[r²SCAN] La2Y3ScO9 [P3m1, No. 156]: volume = 14.1 Å³/atom